Computed values

| Crystal | Space group | Method | Remark | net magnetic moment μ [Bohr magnetons per atom] |
|---|---|---|---|---|
| Na3BaSrN | R3m | r2SCAN meta-GGA | - | 0.0 |
| Lu2Se2ClF | P2_1/m | r²SCAN+D4 | - | 0.0 |
| NaYbNiH4 | I4mm | r2SCAN meta-GGA | the magnetic order is undecided | 0.0 |
| HoTl2In4 | Cmmm | r2SCAN meta-GGA | 4f moments left out | 0.0 |
| BiRhO3 | Cmcm | r2SCAN meta-GGA | - | 0.0 |
| SrPbGeSe4 | Ama2 | r2SCAN meta-GGA | - | 0.0 |
| Pd2CuGa | I4/mmm | DFT (PBEsol) | - | 0.0 |
| PdIn | P6/mmm | r²SCAN+rVV10 | - | 0.0 |